trigonal Ir₂CoSi₆ (space group P3̄m1), As_Si (next to 4 Ir and 6 Si), 1 in every 24 substituted | DFT-PBE | density of states within about 0.4 eV of the Fermi level: 0.351 states/eV per atom
tetragonal Zn₃CdPt₃Li (space group P4̄m2) | DFT-PBEsol | density of states within about 0.4 eV of the Fermi level: 0.330 states/eV per atom